Computed values

| Formula | Space group | Case | Method | Remark | Result |
|---|---|---|---|---|---|
| α-Al2O3 | R-3c | Ge on Al's site next to N on O's site | r2SCAN | - | binding energy of the complex ((Ge_Al–N_O)•• from Ge_Al• + N_O•, positive if bound) -0.29 eV; binding energy of the complex ((Ge_Al–N_O)• from Ge_Al• + N_O×, positive if bound) 0.43 eV; binding energy of the complex ((Ge_Al–N_O)× from Ge_Al• + N_O′, positive if bound) 1.40 eV; binding energy of the complex ((Ge_Al–N_O)′′ from Ge_Al′ + N_O′, positive if bound) -0.27 eV |
| BaLu2O4(101) surface | Pnma, No. 62 | Lu termination above BaO | r2SCAN | - | isotropic surface stress f (tensile positive) -1.6 N/m |
| β-Ca3Al2N4 | - | Si_Al, under the most favorable growth conditions for the defect | r2SCAN with HSE06 band edges | - | formation energy at the VBM for charge state +1 -1.74 eV; formation energy at the VBM for charge state 0 1.95 eV; formation energy at the VBM for charge state -1 6.15 eV |
| strontium zinc tantalate(10-11) surface | P-3m1, No. 164 | half a plane of ZnO2 termination above SrO, from the bulk band edges | HSE06 | - | E_vac − E_CBM 1.8 eV |
| Y3Au3Sb4 | I-43d | Ba on Au's site | r2SCAN with HSE06 band edges | further charges may be stable | charge-state transition level (+1/0) referenced to the VBM 0.96 eV; charge-state transition level (+1/0) under the CBM 0.01 eV |
| IGZO | P2/m, No. 10 | Va_In-N_O pair, ordered arrangement of the alloy atoms | r2SCAN | - | binding energy of the complex ((N_O–Va_In)′′′ from N_O× + Va_In′′′, positive if bound) -0.26 eV |
| burpalite (Na2CaZrSi2O7F2) | - | Va_F, crystallographic site 4e, x/a = 0.13, y/b = 0.61, z/c = 0.52 | r2SCAN with HSE06 band edges | further charges may be stable | charge-state transition level (+1/0) referenced to the VBM 5.34 eV; charge-state transition level (+1/0) under the CBM 1.39 eV |
| monopotassium phosphoramidate(011) surface | P21/c, No. 14 | O termination above OH, from the bulk band edges | HSE06 | - | ionization energy 7.0 eV |
| YCuTeS | P21/c, No. 14 | - | r2SCAN with HSE06 band edges | - | EC − EF at the n-type dopability limit 0.48 eV |
| Y0.75Nb0.25B2 | P6/mmm, No. 191 | random solid solution | r2SCAN | - | formation energy from the elements -0.7 eV/atom |
| BaBe(PO4)F | Cc | (010) surface, ending in O over O, from the bulk band edges | r2SCAN | - | ionization energy 7.7 eV |
| AgCdAlTe3 | Cm | Al vacancy, in the growth that favours it most | r2SCAN+rVV10 with HSE06 band edges | further charges may be stable | formation energy at the VBM for charge state +2 2.35 eV; formation energy at the VBM for charge state +1 1.84 eV; formation energy at the VBM for charge state 0 1.87 eV; formation energy at the VBM for charge state -1 1.89 eV; formation energy at the VBM for charge state -2 2.26 eV; formation energy at the VBM for charge state -3 3.19 eV |